- OSG network (SiCOH) of composition Si₂₇C₁₈O₄₅H₅₄ with 1.5 silicon atoms per CH3 group, one H2O molecule: transition-state theory on r2SCAN+rVV10 (remark: not checked against measurements; the glass is a bond-switching model; may hold only below about 10^5 Pa; uncertain by an order of magnitude or more; a real film may be far more permeable; in some cells a lower path may be missing, or the top is approximate, as no saddle converged) log₁₀[P/(mol m⁻¹ s⁻¹ Pa⁻¹)] for the dilute gas at 25 °C, 5-cell median -13.3
- TiO₂ with an amorphous structure, one Ne atom: transition-state theory on PBE0-D3(BJ) on r2SCAN+rVV10 geometries (remark: not checked against measurements; a learned potential made the glass; uncertain by an order of magnitude or more; a real film may be far more permeable; in some cells the barrier is only a lower bound for its path, or the top is approximate, as no saddle converged) log₁₀[P/(mol m⁻¹ s⁻¹ Pa⁻¹)] for the dilute gas at 25 °C, 5-cell median -49.9, log₁₀[P/(mol m⁻¹ s⁻¹ Pa⁻¹)] for the dilute gas at 200 °C, 5-cell median -36.7, log₁₀[P/(mol m⁻¹ s⁻¹ Pa⁻¹)] for the dilute gas at 400 °C, 5-cell median -30.0
- ZrO₂ with an amorphous structure, one H2 molecule, single-cell bottleneck in a ring containing 4 zirconium and 4 oxygen atoms, center-to-nearest-atom distance 1.66 Å in the pristine glass, closest approach 1.57 Å between H and O: transition-state theory on r2SCAN+rVV10 (remark: not checked against measurements; a learned potential made the glass; for the intact gas, which may also react with the glass; uncertain by an order of magnitude or more; a real film may be far more permeable) log10 P at 25 °C for that cell (dilute-gas permeability P in mol/(m·s·Pa)) -50.9, log10 P at 200 °C for that cell (dilute-gas permeability P in mol/(m·s·Pa)) -37.2, log10 P at 400 °C for that cell (dilute-gas permeability P in mol/(m·s·Pa)) -30.2
- non-crystalline SiO₂ with 1 mol of OH per 6 mol of Si (simulation cell Si₃₆O₇₅H₆), one H2 molecule, diffusion bottleneck in a single cell, Si9O9 ring, centred 1.75 Å from the closest atom of the pristine glass, closest contact H···H at 2.06 Å: transition-state theory on r2SCAN+rVV10 (remark: not checked against measurements; the glass is a bond-switching model; uncertain by an order of magnitude or more; a real film may be far more permeable) log10 P at 25 °C for that cell (dilute-gas permeability P in mol/(m·s·Pa)) -20.0, log10 P at 200 °C for that cell (dilute-gas permeability P in mol/(m·s·Pa)) -17.5, log10 P at 400 °C for that cell (dilute-gas permeability P in mol/(m·s·Pa)) -16.2
- SiO₂ glass of ordinary density modelled by the bond-switching method, one triplet O2 molecule, one supercell's bottleneck, ring window of 10 Si + 10 O atoms, centered 2.62 Å from the nearest atom of the guest-free host, minimum contact distance d(O–O) = 2.64 Å: transition-state theory on r2SCAN+rVV10 (remark: this method missed its lab check on average over such films; the glass is a bond-switching model; the search can miss sites where the gas takes an electron or reacts; uncertain by an order of magnitude or more; this model of silica is too open, and so too permeable) log10 P at 25 °C for that cell (dilute-gas permeability P in mol/(m·s·Pa)) -17.4, log10 P at 200 °C for that cell (dilute-gas permeability P in mol/(m·s·Pa)) -16.5, log10 P at 400 °C for that cell (dilute-gas permeability P in mol/(m·s·Pa)) -15.9, log10 P at 900 °C for that cell (dilute-gas permeability P in mol/(m·s·Pa)) -15.2
- Si₄₀C₄₄H₆₀ model of a-SiC:H at 42 at% H, one HF molecule, diffusion bottleneck in a single cell, Si9C9 ring, centred 1.58 Å from the closest atom of the pristine glass, closest contact H···H at 1.51 Å: transition-state theory on r2SCAN+rVV10 (remark: not checked against measurements; the glass is a bond-switching model; may hold only below about 10^4 Pa; uncertain by an order of magnitude or more; a real film may be far more permeable) log10 P at 25 °C for that cell (dilute-gas permeability P in mol/(m·s·Pa)) -27.5
- PSG with a 1:8 P:Si atomic ratio (modeled as Si₃₂P₄O₇₄), one N2 molecule, single-cell bottleneck in a ring containing 9 silicon and 9 oxygen atoms, center-to-nearest-atom distance 1.45 Å in the pristine glass, closest approach 2.60 Å between N and O: transition-state theory on r2SCAN+rVV10 (remark: not checked against measurements; the glass is a bond-switching model; uncertain by an order of magnitude or more; a real film may be far more permeable) log10 P at 25 °C for that cell (dilute-gas permeability P in mol/(m·s·Pa)) -32.1, log10 P at 200 °C for that cell (dilute-gas permeability P in mol/(m·s·Pa)) -25.8, log10 P at 400 °C for that cell (dilute-gas permeability P in mol/(m·s·Pa)) -22.6, log10 P at 900 °C for that cell (dilute-gas permeability P in mol/(m·s·Pa)) -19.2
- H-free amorphous silicon oxycarbide with 9 at.% C (Si₄₂C₁₀O₆₄ model), one Ar atom, single-cell bottleneck in a ring containing 9 silicon and 9 oxygen atoms, center-to-nearest-atom distance 2.46 Å in the pristine glass, closest approach 2.61 Å between Ar and O: transition-state theory on r2SCAN+rVV10 (remark: not checked against measurements; the glass is a bond-switching model; uncertain by an order of magnitude or more; a real film may be far more permeable) log10 P at 200 °C for that cell (dilute-gas permeability P in mol/(m·s·Pa)) -19.9, log10 P at 400 °C for that cell (dilute-gas permeability P in mol/(m·s·Pa)) -18.1, log10 P at 900 °C for that cell (dilute-gas permeability P in mol/(m·s·Pa)) -16.3
- hydrogenated amorphous carbon (a-C:H) with 36% H (modelled as C96H54), one triplet O2 molecule: transition-state theory on PBE0-D3(BJ) on r2SCAN+rVV10 geometries (remark: not checked against measurements; the glass is a bond-switching model; the search can miss sites where the gas takes an electron or reacts; uncertain by an order of magnitude or more; a real film may be far more permeable; in some cells a lower path may be missing, or another electronic state may be lower, or the top is approximate, as no saddle converged) log₁₀[P/(mol m⁻¹ s⁻¹ Pa⁻¹)] for the dilute gas at 200 °C, 5-cell median -32.1, log₁₀[P/(mol m⁻¹ s⁻¹ Pa⁻¹)] for the dilute gas at 400 °C, 5-cell median -27.0
- amorphous organosilicate dielectric (SiCOH) averaging 0.33 methyl groups per silicon atom (simulated as Si₃₀C₁₀O₅₅H₃₀), one HCl molecule: transition-state theory on r2SCAN on r2SCAN+rVV10 geometries (remark: not checked against measurements; the glass is a bond-switching model; may hold only below about 10^5 Pa; uncertain by an order of magnitude or more; a real film may be far more permeable; in some cells one of the path's saddles is unconfirmed, so the barrier may be too low, or the top is approximate, as no saddle converged, or what the saddle joins is unconfirmed, or a lower path may be missing) log₁₀[P/(mol m⁻¹ s⁻¹ Pa⁻¹)] for the dilute gas at 25 °C, 5-cell median -26.9
- Si₂₈B₂₄N₅₄C₈H₁₀ model of amorphous SiBCN with 8 at.% hydrogen, one CO molecule: transition-state theory on PBE0-D3(BJ) on r2SCAN+rVV10 geometries (remark: not checked against measurements; the glass is a bond-switching model; may hold only below about 10^4 Pa; for the intact gas, which may also react with the glass; may be too low, as a cell with no path isn't counted; uncertain by an order of magnitude or more; a real film may be far more permeable) log₁₀[P/(mol m⁻¹ s⁻¹ Pa⁻¹)] for the dilute gas at 25 °C, 4-cell median -31.4
- Si₃₂C₁₆O₄₈H₃₂ model of organosilicate glass (SiCOH) in which one bridge in four is CH₂, one Ar atom, diffusion bottleneck in a single cell, its center 1.65 Å from the closest atom of the guest-free glass, closest contact d(Ar–H) = 2.33 Å: transition-state theory on r2SCAN+rVV10 (remark: not checked against measurements; the glass is a bond-switching model; uncertain by an order of magnitude or more; a real film may be far more permeable) log10 P at 200 °C for that cell (dilute-gas permeability P in mol/(m·s·Pa)) -17.3, log10 P at 400 °C for that cell (dilute-gas permeability P in mol/(m·s·Pa)) -16.3
- amorphous Al3O3N, one Ar atom, at one cell's bottleneck, in a ring of 7 Al, 2 N and 5 O atoms, centred 0.81 Å from the nearest atom of the undisturbed glass, closest contact Ar to Al 2.39 Å: transition-state theory on r2SCAN+rVV10 (remark: not checked against measurements; a learned potential made the glass; bonds of the glass change; a lower path may be missing; uncertain by an order of magnitude or more; a real film may be far more permeable) log10 P at 25 °C for that cell (dilute-gas permeability P in mol/(m·s·Pa)) -108.2, log10 P at 200 °C for that cell (dilute-gas permeability P in mol/(m·s·Pa)) -73.5, log10 P at 400 °C for that cell (dilute-gas permeability P in mol/(m·s·Pa)) -55.9
- trigonally bonded (sp²) a-BN, one NH3 molecule, single-cell bottleneck in a ring containing 6 boron and 6 nitrogen atoms, center-to-nearest-atom distance 1.88 Å in the pristine glass, closest approach 1.82 Å between H and N: transition-state theory on r2SCAN+rVV10 (remark: not checked against measurements; the glass is a bond-switching model; for the intact gas, which may also react with the glass; a lower path may be missing; uncertain by an order of magnitude or more; a real film may be far more permeable) log10 P at 200 °C for that cell (dilute-gas permeability P in mol/(m·s·Pa)) -50.7, log10 P at 400 °C for that cell (dilute-gas permeability P in mol/(m·s·Pa)) -40.4
- HfO₂ with an amorphous structure, one Kr atom, single-cell bottleneck in a ring containing 4 hafnium and 4 oxygen atoms, center-to-nearest-atom distance 1.99 Å in the pristine glass, closest approach 2.47 Å between Kr and O: transition-state theory on r2SCAN+rVV10 (remark: not checked against measurements; a learned potential made the glass; bonds of the glass change; a lower path may be missing; uncertain by an order of magnitude or more; a real film may be far more permeable) log10 P at 25 °C for that cell (dilute-gas permeability P in mol/(m·s·Pa)) -114.9, log10 P at 200 °C for that cell (dilute-gas permeability P in mol/(m·s·Pa)) -77.8, log10 P at 400 °C for that cell (dilute-gas permeability P in mol/(m·s·Pa)) -59.0
- Si₄₄N₆₂H₂₆ model of a-SiN:H with 20% hydrogen content, one triplet O2 molecule: transition-state theory on PBE0-D3(BJ) on r2SCAN+rVV10 geometries (remark: not checked against measurements; the glass is a bond-switching model; the search can miss sites where the gas takes an electron or reacts; for the intact gas, which may also react with the glass; may be too low, as a cell with no path isn't counted; uncertain by an order of magnitude or more; a real film may be far more permeable; in some cells the gas is partly an ion, which semilocal DFT favours, or some of the gas's spin passes to the glass) log₁₀[P/(mol m⁻¹ s⁻¹ Pa⁻¹)] for the dilute gas at 25 °C, 4-cell median -51.4, log₁₀[P/(mol m⁻¹ s⁻¹ Pa⁻¹)] for the dilute gas at 200 °C, 4-cell median -38.2, log₁₀[P/(mol m⁻¹ s⁻¹ Pa⁻¹)] for the dilute gas at 400 °C, 4-cell median -31.4
- Si₄₀O₄₀N₁₈C₁₀H₁₄ model of amorphous SiOCN with 11 at.% hydrogen, one Cl2 molecule, at the diffusion bottleneck of one supercell, ring containing 11 Si, 1 C, 3 N and 7 O, centred 2.12 Å from the nearest atom of the undistorted network, closest approach Cl···H 2.46 Å: transition-state theory on r2SCAN+rVV10 (remark: not checked against measurements; the glass is a bond-switching model; for the intact gas, which may also react with the glass; uncertain by an order of magnitude or more; a real film may be far more permeable) log10 P at 200 °C for that cell (dilute-gas permeability P in mol/(m·s·Pa)) -19.6, log10 P at 400 °C for that cell (dilute-gas permeability P in mol/(m·s·Pa)) -18.5
- Si₂N₂O with an amorphous structure, one triplet O2 molecule, diffusion bottleneck in a single cell, its center 1.92 Å from the closest atom of the guest-free glass, closest contact d(O–Si) = 1.99 Å: transition-state theory on r2SCAN+rVV10 (remark: not checked against measurements; a learned potential made the glass; the search can miss sites where the gas takes an electron or reacts; for the intact gas, which may also react with the glass; the gas reacts beyond the saddle; the gas is partly an ion, which semilocal DFT favours; some of the gas's spin passes to the glass; uncertain by an order of magnitude or more; a real film may be far more permeable) log10 P at 25 °C for that cell (dilute-gas permeability P in mol/(m·s·Pa)) -57.1, log10 P at 200 °C for that cell (dilute-gas permeability P in mol/(m·s·Pa)) -41.9, log10 P at 400 °C for that cell (dilute-gas permeability P in mol/(m·s·Pa)) -34.1, log10 P at 900 °C for that cell (dilute-gas permeability P in mol/(m·s·Pa)) -26.2
- Si₄O₅N₂ with an amorphous structure, one N2 molecule, passing through one cell's bottleneck, a ring of 7 Si, 3 N and 4 O, centre 2.13 Å from the closest atom of the undisturbed matrix, closest approach of guest N to host O 2.53 Å: transition-state theory on r2SCAN+rVV10 (remark: not checked against measurements; a learned potential made the glass; uncertain by an order of magnitude or more; a real film may be far more permeable) log10 P at 25 °C for that cell (dilute-gas permeability P in mol/(m·s·Pa)) -35.7, log10 P at 200 °C for that cell (dilute-gas permeability P in mol/(m·s·Pa)) -28.2, log10 P at 400 °C for that cell (dilute-gas permeability P in mol/(m·s·Pa)) -24.4, log10 P at 900 °C for that cell (dilute-gas permeability P in mol/(m·s·Pa)) -20.4
- Ta₂O₅ with an amorphous structure, one He atom, single-cell bottleneck in a ring containing 5 tantalum and 5 oxygen atoms, center-to-nearest-atom distance 1.84 Å in the pristine glass, closest approach 2.37 Å between He and O: transition-state theory on r2SCAN+rVV10 (remark: not checked against measurements; a learned potential made the glass; uncertain by an order of magnitude or more; a real film may be far more permeable) log10 P at 25 °C for that cell (dilute-gas permeability P in mol/(m·s·Pa)) -18.9, log10 P at 200 °C for that cell (dilute-gas permeability P in mol/(m·s·Pa)) -16.8, log10 P at 400 °C for that cell (dilute-gas permeability P in mol/(m·s·Pa)) -15.7
- hydrogenated amorphous SiCN with 21 atomic percent hydrogen (simulated as Si₄₆N₃₂C₂₆H₂₈), one H2 molecule: transition-state theory on rev-vdW-DF2 on r2SCAN+rVV10 geometries (remark: not checked against measurements; the glass is a bond-switching model; for the intact gas, which may also react with the glass; uncertain by an order of magnitude or more; a real film may be far more permeable) log₁₀[P/(mol m⁻¹ s⁻¹ Pa⁻¹)] for the dilute gas at 25 °C, 5-cell median -30.8, log₁₀[P/(mol m⁻¹ s⁻¹ Pa⁻¹)] for the dilute gas at 200 °C, 5-cell median -24.3, log₁₀[P/(mol m⁻¹ s⁻¹ Pa⁻¹)] for the dilute gas at 400 °C, 5-cell median -21.0
- hydrogenated amorphous SiCN with 39 atomic percent hydrogen (simulated as Si₃₆N₂₂C₂₈H₅₄), one Ne atom: transition-state theory on PBE0-D3(BJ) on r2SCAN+rVV10 geometries (remark: not checked against measurements; the glass is a bond-switching model; uncertain by an order of magnitude or more; a real film may be far more permeable) log₁₀[P/(mol m⁻¹ s⁻¹ Pa⁻¹)] for the dilute gas at 25 °C, 5-cell median -16.5, log₁₀[P/(mol m⁻¹ s⁻¹ Pa⁻¹)] for the dilute gas at 200 °C, 5-cell median -15.4, log₁₀[P/(mol m⁻¹ s⁻¹ Pa⁻¹)] for the dilute gas at 400 °C, 5-cell median -14.8
- organosilicate glass (SiCOH) with one methyl group to each Si (modelled as Si22C22O33H66), one H2O molecule, at one cell's bottleneck, centred 1.62 Å from the nearest atom of the undisturbed glass, closest contact H to O 1.94 Å: transition-state theory on r2SCAN+rVV10 (remark: not checked against measurements; the glass is a bond-switching model; may hold only below about 10^4 Pa; uncertain by an order of magnitude or more; a real film may be far more permeable) log10 P at 25 °C for that cell (dilute-gas permeability P in mol/(m·s·Pa)) -13.4
- Si₃N₄ with an amorphous structure, one He atom, single-cell bottleneck in a ring containing 4 silicon and 4 nitrogen atoms, center-to-nearest-atom distance 1.39 Å in the pristine glass, closest approach 2.04 Å between He and N: transition-state theory on r2SCAN+rVV10 (remark: not checked against measurements; a learned potential made the glass; uncertain by an order of magnitude or more; a real film may be far more permeable) log10 P at 25 °C for that cell (dilute-gas permeability P in mol/(m·s·Pa)) -51.8, log10 P at 200 °C for that cell (dilute-gas permeability P in mol/(m·s·Pa)) -37.7, log10 P at 400 °C for that cell (dilute-gas permeability P in mol/(m·s·Pa)) -30.5, log10 P at 900 °C for that cell (dilute-gas permeability P in mol/(m·s·Pa)) -23.3
- Si₂₈B₆P₄O₇₅ model of BPSG with three B and two P for every 14 Si, one Ar atom, at one cell's bottleneck, in a ring of 5 Si, 3 B, 2 P and 10 O atoms, centred 1.95 Å from the nearest atom of the undisturbed glass, closest contact Ar to B 2.56 Å: transition-state theory on r2SCAN+rVV10 (remark: not checked against measurements; the glass is a bond-switching model; uncertain by an order of magnitude or more; a real film may be far more permeable) log10 P at 25 °C for that cell (dilute-gas permeability P in mol/(m·s·Pa)) -33.7, log10 P at 200 °C for that cell (dilute-gas permeability P in mol/(m·s·Pa)) -26.3, log10 P at 400 °C for that cell (dilute-gas permeability P in mol/(m·s·Pa)) -22.6, log10 P at 900 °C for that cell (dilute-gas permeability P in mol/(m·s·Pa)) -18.8
- AlN with an amorphous structure, one Ne atom, bottleneck of one cell, ring atoms: 4 Al and 4 N, center to nearest atom of unperturbed glass: 1.24 Å, shortest contact: 1.94 Å for Ne–Al: transition-state theory on r2SCAN+rVV10 (remark: not checked against measurements; a learned potential made the glass; bonds of the glass change; uncertain by an order of magnitude or more; a real film may be far more permeable) log10 P at 25 °C for that cell (dilute-gas permeability P in mol/(m·s·Pa)) -83.6, log10 P at 200 °C for that cell (dilute-gas permeability P in mol/(m·s·Pa)) -58.0, log10 P at 400 °C for that cell (dilute-gas permeability P in mol/(m·s·Pa)) -45.0